Computed values

A chlorine-for-oxygen substitution (Cl$_{O}$) in ZrO$_2$ in Pca2$_1$ (at the 4a Wyckoff position with 3 Zr + 1 O neighbours, average distance 2.23 Å) was studied in HSE06 (remark: this charge state isn't settled), where its d$_{min}$(Cl–Zr), q = -2 equals 2.43 angstrom, its distance of the Cl atom from the lattice site, charge -2 equals 0.25 angstrom, its d$_{min}$(Cl–Zr), q = -3 equals 2.43 angstrom and its distance of the Cl atom from the lattice site, charge -3 equals 0.26 angstrom.